Calculated properties

- Al-doped CdTe (F-43m, 9.0×10²⁰ cm⁻³, 6.25% of Cd sites substituted), ordered doping with neutral centers, lattice parameters constrained to undoped r2SCAN+rVV10 values, excluding spin-orbit coupling: LAK on r²SCAN geometries (remark: not checked against measurements) calculated energy gap of the pure host crystal 1.411 eV
- R3m phase of InGaZnO<sub>4</sub> with cerium impurities occupying 6.25% of the gallium lattice sites (7.7×10²⁰ per cm³), crystal with separate Ga and Zn layers, neutral dopants in a periodic supercell, undoped r2SCAN lattice parameters, without SOC: TASK on r²SCAN geometries (remark: not checked against measurements) calculated energy gap of the pure host crystal 2.672 eV
- In<sub>2</sub>O<sub>3</sub> (space group Ia-3) with 4.17% of the O atoms replaced by Se (1.9×10²¹ cm⁻³), neutral dopants arranged periodically, fixed undoped r2SCAN cell, without spin-orbit interaction: TASK on r²SCAN geometries (remark: not checked against measurements) calculated energy gap of the pure host crystal 2.665 eV
- 4H-SiC (P63mc) with Te on 1.56% of the C sites (7.6×10²⁰ cm⁻³), periodic array of neutral dopants, site beside 4 Si (hexagonal), at the undoped r2SCAN lattice, site symmetry m, no spin-orbit coupling: DFT-r2SCAN (remark: not checked against measurements) calculated energy gap of the pure host crystal 2.605 eV